Computed values

When the reaction MoO2(acac)2* → MoO2(CH3C(O)CC(CH3)O)(acac)* + H* on Mo(110) precovered with 4.6 H per nm² (1.75 nm² cell, acac: acetylacetonate) is calculated with harmonic transition-state theory on rev-vdW-DF2 (remark: this method missed its lab check on clean surfaces' barriers; may be too fast, as any rise to the separated fragments isn't counted), the log10 of the reactive sticking coefficient at 300 °C, neglecting site blocking by the layer is 0.0.
We ran harmonic transition-state theory on optB88-vdW//rev-vdW-DF2 on the surface reaction HI(a) → H(a) + I(a) over Si-terminated Mo₃Si(110) precovered by I at 6.7 per nm² (1.35 nm² cell) (remark: the same calculation in rev-vdW-DF2 missed its lab check on clean surfaces' barriers; any barrier to entering the layer is left out) and found that its log10 of the reactive sticking coefficient at 300 °C, neglecting site blocking by the layer is -3.1.
When Ti(CH₃)Cl₃* → TiCl₃* + CH₃* on Si/Ti-terminated Ti₅Si₃(0001) is calculated with harmonic transition-state theory on RPBE//rev-vdW-DF2 (remark: a stray imaginary mode, so a lower structure may lie near; the program warned about an electronic state; it probably has a faster way to split), the log10 of the reaction probability per incident gas molecule at 300 °C is 0.0.
When the reaction Ru(CH2CHCHCH2)(PhEt)* → Ru(cyclo[C(CHCH3)CHCHCHCHCH])(CH2CHCHCH2)* + H* on Ru(0001) precovered with 7.5 O per nm² (1.59 nm² cell, PhEt: ethylbenzene) is calculated with harmonic transition-state theory on r2SCAN+rVV10//rev-vdW-DF2 (remark: the same calculation in rev-vdW-DF2 missed its lab check on clean surfaces' barriers; may be too fast, as any rise to the separated fragments isn't counted), the log10 of the reactive sticking coefficient at 300 °C, neglecting site blocking by the layer is 0.0.
When the reaction Cu(P(CH3)3)(acac)* → Cu(acac)* + P(CH3)3* on Al-terminated θ-CuAl2(001) precovered with 1.6 acac per nm² (1.83 nm² cell, acac: acetylacetonate) is calculated with harmonic transition-state theory on rev-vdW-DF2 (remark: this method missed its lab check on clean surfaces' barriers; the saddle has no imaginary mode on a rigid slab; the surface itself rearranges; any barrier to entering the layer is left out; may be too fast, as any rise to the separated fragments isn't counted), the log10 of the reactive sticking coefficient at 300 °C, neglecting site blocking by the layer is 0.0.
We ran harmonic transition-state theory on r2SCAN+rVV10//rev-vdW-DF2 on the SiH₃Cl* → SiH₂Cl* + H* step on Si-terminated NbSi₂(101̄2) at a CH₃ precoverage of 7.8 nm⁻² (1.53 nm² cell) (remark: the same calculation in rev-vdW-DF2 missed its lab check on clean surfaces' barriers; the surface itself rearranges; the layer rearranges into a higher form than its reference, and a lower one may exist; may include a further rebuilding of the surface; any barrier to entering the layer is left out) and found that its log10 of the reactive sticking coefficient at 300 °C, neglecting site blocking by the layer is -0.8.
When the reaction Ir(cod)(Cp)* → Ir(cyclo[CCHCHCHCH])(cod)* + H* on Ir(111) precovered with 7.4 O per nm² (1.61 nm² cell, cod: 1,5-cyclooctadiene) is calculated with harmonic transition-state theory on r2SCAN+rVV10//rev-vdW-DF2 (remark: the same calculation in rev-vdW-DF2 missed its lab check on clean surfaces' barriers; the barrier may be too high, as the path starts above the reactants' lowest state; any barrier to entering the layer is left out; may be too fast, as any rise to the separated fragments isn't counted), the log10 of the reactive sticking coefficient at 300 °C, neglecting site blocking by the layer is 0.0.
We ran harmonic transition-state theory on r2SCAN+rVV10//rev-vdW-DF2 on the reaction Ni(iPr-amd)2* → Ni(CH3CH(CH3)NC(CH3)NC(CH3)CH3)(iPr-amd)* + H* on Al/Ni-terminated NiAl(110) precovered with 2.4 CH3 per nm² (1.64 nm² cell, iPr-amd: N,N'-diisopropylacetamidinate) (remark: the same calculation in rev-vdW-DF2 missed its lab check on clean surfaces' barriers; the barrier may be far too high, as the path may not begin at the reactant's lowest pose; the surface itself rearranges; any barrier to entering the layer is left out; may be too fast, as any rise to the separated fragments isn't counted) and found that its log10 of the reactive sticking coefficient at 300 °C, neglecting site blocking by the layer is 0.0.
When N₂H₄* → NH₂NH* + H* on Rh(111) at a MeCp precoverage of 1.9 nm⁻² (1.57 nm² cell) is calculated with harmonic transition-state theory on optB88-vdW//rev-vdW-DF2 (remark: the same calculation in rev-vdW-DF2 missed its lab check on clean surfaces' barriers; any barrier to entering the layer is left out), the log10 of the reactive sticking coefficient at 300 °C, neglecting site blocking by the layer is -0.2.
We ran harmonic transition-state theory on RPBE//rev-vdW-DF2 on the reaction Si2H6* → 2 SiH3* on Si-terminated tetragonal MoSi2(112) precovered with 5.6 I per nm² (1.24 nm² cell) (remark: the barrier may be far too high, as the path may not begin at the reactant's lowest pose; the surface itself rearranges; the layer rearranges into a higher form than its reference, and a lower one may exist; the search may have missed a lower arrangement of the layer) and found that its log10 of the reactive sticking coefficient at 300 °C, neglecting site blocking by the layer is -32.3.
When H loss from adsorbed AlH(CH₃)₂ to give Al(CH₃)₂* and H* on Al/Co-terminated CoAl(110) with 14.3 atoms/nm² of predeposited Al (0.91 nm² cell) is calculated with harmonic transition-state theory on r2SCAN+rVV10//rev-vdW-DF2 (remark: the same calculation in rev-vdW-DF2 missed its lab check on clean surfaces' barriers; the slab's lower magnetic state isn't used), the log10 of the reaction probability per incident gas molecule at 300 °C is 0.0.
When the dissociation RuO₄* → RuO₃* + O* on the mixed Ru/Si-terminated RuSi(110) surface (CsCl structure) precovered with 7.2 CH₃ per nm² (0.97 nm² cell) is calculated with harmonic transition-state theory on rev-vdW-DF2 (remark: this method missed its lab check on clean surfaces' barriers; the surface itself rearranges; no saddle, and the path may rise further; may be too fast, as any rise to the separated fragments isn't counted), the log10 of the reactive sticking coefficient at 300 °C, neglecting site blocking by the layer is 0.0.
When the reaction AlH3(N(CH3)3)* → AlH2(N(CH3)3)* + H* on Al-terminated Al3Ti(110) precovered with 3.6 N(CH3)2 per nm² (1.4 nm² cell) is calculated with harmonic transition-state theory on RPBE//rev-vdW-DF2 (remark: the layer rearranges into a higher form than its reference, and a lower one may exist; any barrier to entering the layer is left out; may be too fast, as any rise to the separated fragments isn't counted), the log10 of the reactive sticking coefficient at 300 °C, neglecting site blocking by the layer is -14.8.
When the reaction PtF6* → PtF5* + F* on Si-terminated PtSi(011) (axes b < a < c) precovered with 3.8 CH3 per nm² (1.58 nm² cell) is calculated with harmonic transition-state theory on optB88-vdW//rev-vdW-DF2 (remark: the same calculation in rev-vdW-DF2 missed its lab check on clean surfaces' barriers; any barrier to entering the layer is left out; no saddle, as the path falls straight to the products; may be too fast, as any rise to the separated fragments isn't counted; further bonds break past the saddle), the log10 of the reactive sticking coefficient at 300 °C, neglecting site blocking by the layer is 0.0.
We ran harmonic transition-state theory on optB88-vdW//rev-vdW-DF2 on WOF₄(ads) → WF₄(ads) + O(ads) on tetragonal WSi₂(112) (Si termination, Si precoverage 14.5 nm⁻²) (1.24 nm² cell) (remark: the same calculation in rev-vdW-DF2 missed its lab check on clean surfaces' barriers; the search may have missed a lower arrangement of the layer; only an estimate, as no saddle converged; may be too fast, as any rise to the separated fragments isn't counted) and found that its log10 of the reaction probability per incident gas molecule at 300 °C is -1.5.
We ran harmonic transition-state theory on RPBE//rev-vdW-DF2 on the reaction AlH3(N(CH3)3)* → AlH2(N(CH3)3)* + H* on Al-terminated RuAl(100) precovered with 2.5 Me-amd per nm² (1.61 nm² cell, Me-amd: N,N'-dimethylacetamidinate) (remark: any barrier to entering the layer is left out; may be too fast, as any rise to the separated fragments isn't counted) and found that its log10 of the reactive sticking coefficient at 300 °C, neglecting site blocking by the layer is -13.8.
We ran harmonic transition-state theory on optB88-vdW//rev-vdW-DF2 on the decomposition of SiH₂I₂* to SiH₂I* + I* over Co/Si-terminated CoSi(100) in the presence of preadsorbed atomic chlorine (8.5 atoms/nm²) (1.17 nm² cell) (remark: the same calculation in rev-vdW-DF2 missed its lab check on clean surfaces' barriers; the saddle has no imaginary mode on a rigid slab; the surface itself rearranges; the layer rearranges into a higher form than its reference, and a lower one may exist; the barrier may be too low, as DFT didn't follow the whole path) and found that its log10 of the reactive sticking coefficient at 300 °C, neglecting site blocking by the layer is -24.6.
We ran harmonic transition-state theory on r2SCAN+rVV10//rev-vdW-DF2 on Si₂H₆* → SiH₃SiH₂* + H* on Si-terminated C54-TiSi₂(111) with preadsorbed CH₃ at 10.3 nm⁻² (1.36 nm² cell) (remark: the same calculation in rev-vdW-DF2 missed its lab check on clean surfaces' barriers; the layer has a lower arrangement that the search missed; the surface itself rearranges; counts from the reactant's rearranged layer; may include a further rebuilding of the surface; the barrier may be too low, as DFT didn't follow the whole path) and found that its log10 of the reactive sticking coefficient at 300 °C, neglecting site blocking by the layer is -22.3.
We ran harmonic transition-state theory on r2SCAN+rVV10//rev-vdW-DF2 on the reaction SiH₂I₂* → SiHI₂* + H* on Si-terminated IrSi(011) (axes b < a < c) precovered with 5.1 F per nm² (1.57 nm² cell) (remark: the same calculation in rev-vdW-DF2 missed its lab check on clean surfaces' barriers; any barrier to entering the layer is left out; the saddle is mainly another motion than the bond's breaking) and found that its log10 of the reactive sticking coefficient at 300 °C, neglecting site blocking by the layer is 0.0.
We ran harmonic transition-state theory on r2SCAN+rVV10//rev-vdW-DF2 on the reaction Sc(Me-amd)Cp2* → Sc(Me-amd)(Cp)* + (Cp)* on Al/Sc-terminated Al3Sc(111) precovered with 6.9 H per nm² (2.03 nm² cell, Me-amd: N,N'-dimethylacetamidinate) (remark: the same calculation in rev-vdW-DF2 missed its lab check on clean surfaces' barriers; the search may have missed a lower arrangement of the layer; the barrier may be far too high, as the top wasn't joined to the reactant; any barrier to entering the layer is left out; no saddle, as the path falls straight to the products; may be too fast, as any rise to the separated fragments isn't counted) and found that its log10 of the reactive sticking coefficient at 300 °C, neglecting site blocking by the layer is -6.8.
When the reaction SiH3N(CH3)2* → N(CH3)2* + SiH3* on Ni-terminated δ-Ni2Si(100) (axes b < a < c) precovered with 2.9 CH2CHCH2 per nm² (1.05 nm² cell) is calculated with harmonic transition-state theory on r2SCAN+rVV10//rev-vdW-DF2 (remark: the same calculation in rev-vdW-DF2 missed its lab check on clean surfaces' barriers; the barrier may be too high, as the path starts above the reactants' lowest state; the layer rearranges into a higher form than its reference, and a lower one may exist; may be too fast, as any rise to the separated fragments isn't counted), the log10 of the reactive sticking coefficient at 300 °C, neglecting site blocking by the layer is -1.1.
When adsorbed Al(CH₃)₃ splitting into adsorbed Al(CH₃)₂ and adsorbed CH₃ on the Al-terminated (110) facet of Al₃Ta, precovered with 3.6 N(CH₃)₂ nm⁻² (1.4 nm² cell) is calculated with harmonic transition-state theory on r2SCAN+rVV10//rev-vdW-DF2 (remark: the same calculation in rev-vdW-DF2 missed its lab check on clean surfaces' barriers; the saddle has no imaginary mode on a rigid slab; the layer rearranges into a higher form than its reference, and a lower one may exist; the barrier may be too low, as DFT didn't follow the whole path; the saddle is mainly another motion than the bond's breaking), the log10 of the reactive sticking coefficient at 300 °C, neglecting site blocking by the layer is -8.6.
We ran harmonic transition-state theory on RPBE//rev-vdW-DF2 on the CoH(PF₃)₄* → Co(PF₃)₄* + H* step on Si-terminated CoSi₂(111) at a CH₃ precoverage of 4.0 nm⁻² (1.49 nm² cell) (remark: the saddle has no imaginary mode on a rigid slab; may be too fast, as any rise to the separated fragments isn't counted) and found that its log10 of the reactive sticking coefficient at 300 °C, neglecting site blocking by the layer is -16.3.
We ran harmonic transition-state theory on optB88-vdW//rev-vdW-DF2 on the reaction NiCp(NO)* → Ni(Cp)* + NO* on Ni/Si-terminated NiSi(111) precovered with 5.2 CH3 per nm² (1.16 nm² cell) (remark: the same calculation in rev-vdW-DF2 missed its lab check on clean surfaces' barriers; the layer rearranges into a higher form than its reference, and a lower one may exist; may be too fast, as any rise to the separated fragments isn't counted) and found that its log10 of the reactive sticking coefficient at 300 °C, neglecting site blocking by the layer is -0.9.